Calculated properties

* diamond (carbon), Hg_C, charge -1, spin 1/2, about C3v symmetry, nucleus: C with 3 C at 1.49 Å and 1 Hg at 1.96 Å, with the most spin: HSE06 hybrid DFT principal ¹³C hyperfine coupling constant of smallest magnitude 15.6 MHz, ¹³C hyperfine tensor eigenvalue with the second-largest absolute value 15.6 MHz, A(¹³C) principal value (largest in magnitude) 174 MHz, core spin-polarisation contribution to the ¹³C Fermi contact term -64.4 MHz
* 4H-SiC in P63mc, C on Si's site next to O on C's site, 4H polytype, charge +1, spin 1/2, on the hexagonal site of C and the quasi-cubic site of Si, about Cs symmetry, nucleus: C with 3 C at 1.56 to 1.57 Å, part of the defect and with the most spin: HSE06 hybrid DFT principal ¹³C hyperfine coupling constant of smallest magnitude 45.4 MHz, ¹³C hyperfine tensor eigenvalue with the second-largest absolute value 45.4 MHz, A(¹³C) principal value (largest in magnitude) 230 MHz, core spin-polarisation contribution to the ¹³C Fermi contact term -74.2 MHz